Computed values

compound, symmetry, case, expt., functional, remark, maximum zone-center phonon frequency (no LO-TO splitting) [1/cm]
monoclinic LuO4Ta, "P2/c, no. 13", +1.6% uniaxial strain along [010], -, HSE06 hybrid DFT, without LO-TO splitting, 829
rhombohedral AsCaClMg, "R-3m, no. 166", -, -, DFT-LDA, doubtful: it relaxed to a cell whose proportions differ from the given one's by over 8%; without LO-TO splitting, 298
pyrite-type O2Sn, "Pa-3, no. 205", +1.5% shear strain between [110] and [001], "unstrained O2Sn (rutile, P42/mnm): highest zone-centre phonon 776 cm⁻¹ (single crystal, B2g, Raman)", rigid-ion Morse (force field), without LO-TO splitting, 776
tetragonal ordered Ta0.5Nb0.5W0.5Mo0.5, "I4/mmm, no. 139", "-1.5% biaxial strain in the (001) plane, other dimensions held", -, HSE06 hybrid DFT, without LO-TO splitting, 270
cubic AgCaCu4, "F-43m, no. 216", -, -, PET-MAD-S 1.6 (machine-learned potential), without LO-TO splitting, 254
rhombohedral KLu2NbO6, "R3, no. 146", -, -, r2SCAN meta-GGA, without LO-TO splitting, 701
Cu2HgSnSTe3, Cm, -, -, r2SCAN meta-GGA, without LO-TO splitting, 289
orthorhombic Ag4Al3, "Immm, no. 71", -, -, EAM (force field), doubtful: it relaxed to a cell whose proportions differ from the given one's by over 8%; without LO-TO splitting, 259